Calculated properties

Formula & Symmetry & Functional & Result \\
\hline
LaNbPO & P4/nmm & DFT (r2SCAN) & Nb quadrupolar coupling magnitude 49.6 MHz; maximum niobium nuclear quadrupole resonance (NQR) frequency 8.27 MHz; EFG V$_{zz}$ (P) -0.62 ×10²¹ V/m²; EFG asymmetry parameter η at the P site 0.00; EFG V$_{zz}$ (O) 1.08 ×10²¹ V/m²; EFG asymmetry parameter η at the O site 0.00 \\
C12H20N2NiO12 & P-1 & r²SCAN+U+rVV10 & closest H–O contact distance 0.98 angstrom; closest N–H contact distance 1.03 angstrom; closest H–C contact distance 1.08 angstrom; closest C–O contact distance 1.26 angstrom; shortest C–C bond length 1.37 angstrom; closest Ni–O contact distance 2.03 angstrom \\
YSc & Pmma, #51 & DFT (r2SCAN) & L* 78; a* (CIELAB colour) 2; b* value -4; colour coordinate C* (CIELAB) 4 \\
Sc$_6$Co$_2$Ru & Immm, #71 & DFT (r2SCAN) & Drude plasma frequency 1.28 eV; √⟨v_F²⟩ 1.55 ×10⁵ m/s; ρ$_0$ × λ 52.6 ×10⁻¹⁶ Ω m²; smallest intraband plasma frequency 1.08 eV; maximum plasma frequency 1.46 eV; electrical resistivity times electron mean free path (ρ·λ) for transport along the best axis 43.2 ×10⁻¹⁶ Ω m² \\
Sr$_3$Ir$_2$Sn$_4$ & C2/m, #12 & DFT (r2SCAN) & bulk resistivity times mean free path along the axis where the product is largest 40.6 ×10⁻¹⁶ Ω m² \\
Cu$_5$In & P$\bar{6}$2m, #189 & DFT (r2SCAN) & absorption cross section per particle volume (C$_{abs}$/V) for a small sphere immersed in water, 400 to 700 nm 28 μm²/μm³; absorption cross section per particle volume (C$_{abs}$/V) for a small sphere immersed in water, 700 to 1350 nm 1.5 μm²/μm³ \\
NbVO5 & P21/c & r²SCAN shifted to the HSE06 gap & refractive index n (λ → ∞) 2.12; optical dielectric constant 4.50; refractive index n (λ = 589 nm) 2.23; optical anisotropy Δn in the long-wavelength limit 0.018; birefringence Δn at 589 nm 0.016; Abbe number 14 \\
C21H16NOP & P-1 & r²SCAN+rVV10 & electron mass 3° off the a-axis 12 m_0; m$_e$* at 6° from b 44 m_0 \\
CsPbPdF$_6$ & Imma, #74 & DFT (r2SCAN) & average electron effective mass 2.30 m_0 \\
SrNi$_2$IrGa$_4$ & R$\bar{3}$m, #166 & DFT (r2SCAN) & occupation n_3d per Ni atom 8.9; centroid of the occupied Ni 3d PDOS (E$_F$ = 0) -1.91 eV; occupation n_5d per Ir atom 8.1; centroid of the occupied Ir 5d PDOS (E$_F$ = 0) -3.32 eV; occupation n_4s per Ga atom 1.2; centroid of the occupied Ga 4s PDOS (E$_F$ = 0) -6.72 eV \\
Cu$_{14}$AuGa & Amm2, #38 & DFT (r2SCAN) & Fermi-level DOS including spin-orbit effects 0.30 per eV per atom \\
SrZrN$_2$ & I4$_1$/amd, #141 & DFT (r2SCAN) & ⟨q$_{Bader}$⟩(Sr) 1.41 e; ⟨q$_{Bader}$⟩(Zr) 2.27 e; ⟨q$_{Bader}$⟩(N) -1.84 e \\
RbTlInCl$_3$ & C2/m, #12 & r²SCAN + spin-orbit coupling & E$_g$ (r2SCAN+SOC) 1.61 eV \\
RbBe$_2$VF$_8$ & R$\bar{3}$, #148 & r²SCAN+U & distance to the convex hull 8 meV per atom; calculated density 3.12 g/cm3 \\
PbLa$_2$F$_8$ & C2/m, #12 & DFT (r2SCAN) & EFG V$_{zz}$ (Pb) 13.3 ×10²¹ V/m²; EFG asymmetry parameter η at the Pb site 0.48; EFG V$_{zz}$ (La) 5.89 ×10²¹ V/m²; EFG asymmetry parameter η at the La site 0.47; La quadrupolar coupling magnitude 29.4 MHz; maximum lanthanum nuclear quadrupole resonance (NQR) frequency 6.14 MHz \\
Ca$_2$RhPd$_3$Sb$_4$ & P$\bar{4}$m2, #115 & DFT (r2SCAN) & occupation n_4d per Rh atom 8.6; centroid of the occupied Rh 4d PDOS (E$_F$ = 0) -2.36 eV; occupation n_4d per Pd atom 9.4; centroid of the occupied Pd 4d PDOS (E$_F$ = 0) -3.54 eV; occupation n_5s per Sb atom 1.7; centroid of the occupied Sb 5s PDOS (E$_F$ = 0) -9.83 eV \\